DFT results

[LAK with a full core hole on r2SCAN geometries] amorphous form of InGaZnO4, O atom (neighbours Ga at 1.85 Å (which has 4 O), Ga at 1.93 Å (5 O), In at 2.09 Å (4 O)), defect-free, quenched sample 7, 1 eV broadening, energy scale calibrated to ZnO's measured peak (remark: such values missed their lab check; a learned potential made the glass): X-ray absorption onset E_onset at the O K edge (0.25 Mb criterion) = 532.05 eV, center of gravity of the O K-edge absorption from 528 to 548 eV = 538.56 eV, O K-edge XAS peak position (1st of 2 peaks) = 534.7 eV, energy of the 2nd of 2 maxima in the oxygen K-edge X-ray absorption spectrum = 546.8 eV